[PBE0-D3(BJ)] gaseous MoCl4: magnitude of the electric dipole moment, μ = 0.00 D, highest occupied molecular orbital energy = -7.31 eV, calculated ΔE_HOMO-LUMO = 3.83 eV, zero-point vibration energy = 13.1 kJ/mol, standard-state entropy at 298 K = 372 J/(mol K)
[ωB97M-V without VV10//ωB97X-D3(BJ)] gaseous ZnCl(OEt), name: chloro(ethoxo)zinc: μ_tot = 1.98 D
[ωB97X-D3(BJ)] gaseous triplet CuH2(hfac), hfac: hexafluoroacetylacetonate (remark: a species has a lower, rearranged form; a species is a high-lying triplet, not what would really form): μ_tot = 0.74 D
[ωB97M-V without VV10//ωB97X-D3(BJ)] gaseous P(OEt)3, name: triethoxyphosphine: μ_tot = 1.51 D
[scalar-relativistic r2SCAN] isolated neutral H–N atom pair, for the lowest state found, signed by the polarity of the nitrogen end: electric dipole moment at an internuclear distance of 0.25 Å = -1.14 D, electric dipole moment at an internuclear distance of 0.3 Å = -1.30 D, electric dipole moment at an internuclear distance of 0.35 Å = -1.42 D, electric dipole moment at an internuclear distance of 0.4 Å = -1.50 D, electric dipole moment at an internuclear distance of 0.45 Å = -1.56 D, electric dipole moment at an internuclear distance of 0.5 Å = -1.60 D
[PBE0-D3(BJ)] gaseous Ta(SiCl3)Cl4: molecular dipole = 2.07 D, highest occupied molecular orbital (HOMO) energy = -8.00 eV, calculated E_gap (HOMO-LUMO) = 4.47 eV, zero point energy = 30.3 kJ/mol, S° at T = 298 K = 517 J/(mol K), harmonic wavenumber of the strongest infrared band = 577 cm-1
[ωB97M-V without VV10//ωB97X-D3(BJ)] gaseous SiHMeCl2, name: dichloro(methyl)silane: μ_tot = 1.97 D
[ωB97X-D3(BJ)] gaseous Si(OH)3(NHC6H5): μ_tot = 0.90 D
[ωB97X-D3(BJ)] gaseous Ir(SiH2Cl)(acac)Cl(CO)2, acac: acetylacetonate: μ_tot = 4.34 D
[PBE0-D3(BJ)] gaseous [AlH2(OH)]2: molecular dipole = 0.01 D, highest occupied molecular orbital (HOMO) energy = -7.84 eV, calculated E_gap (HOMO-LUMO) = 6.99 eV, zero point energy = 153.4 kJ/mol, S° at T = 298 K = 322 J/(mol K), harmonic wavenumber of the strongest infrared band = 759 cm-1
[scalar-relativistic r2SCAN] isolated neutral Na–Rh atom pair, for the lowest state found, signed by the polarity of the rhodium end: electric dipole moment at an internuclear distance of 1.1 Å = -2.96 D, electric dipole moment at an internuclear distance of 1.2 Å = -2.81 D, electric dipole moment at an internuclear distance of 1.3 Å = -2.77 D, electric dipole moment at an internuclear distance of 1.4 Å = -2.83 D, electric dipole moment at an internuclear distance of 1.5 Å = -2.98 D, electric dipole moment at an internuclear distance of 1.6 Å = -2.94 D
[PBE0-D3(BJ)] gaseous [InI3]2: molecular dipole = 0.63 D, highest occupied molecular orbital (HOMO) energy = -7.77 eV, calculated E_gap (HOMO-LUMO) = 4.54 eV, zero point energy = 10.6 kJ/mol, S° at T = 298 K = 593 J/(mol K), harmonic wavenumber of the strongest infrared band = 178 cm-1
[PBE0-D3(BJ)] gaseous GeCl3: molecular dipole = 1.15 D, highest occupied molecular orbital (HOMO) energy = -7.64 eV, calculated E_gap (HOMO-LUMO) = 2.95 eV, zero point energy = 9.8 kJ/mol, S° at T = 298 K = 336 J/(mol K), harmonic wavenumber of the strongest infrared band = 418 cm-1
[scalar-relativistic r2SCAN] isolated neutral Al–Ru atom pair, for the lowest state found, signed by the polarity of the ruthenium end: electric dipole moment at an internuclear distance of 0.5 Å = 1.78 D, electric dipole moment at an internuclear distance of 0.6 Å = 1.65 D, electric dipole moment at an internuclear distance of 0.7 Å = 2.17 D, electric dipole moment at an internuclear distance of 0.8 Å = 1.40 D, electric dipole moment at an internuclear distance of 0.9 Å = 0.55 D, electric dipole moment at an internuclear distance of 1 Å = 1.70 D
[ωB97M-V without VV10//ωB97X-D3(BJ)] gaseous AlH2(OSiMe3), name: dihydrido(trimethylsiloxo)aluminium: μ_tot = 0.56 D
[ωB97M-V without VV10//ωB97X-D3(BJ)] gaseous CI2, name: diiodomethylene: μ_tot = 1.32 D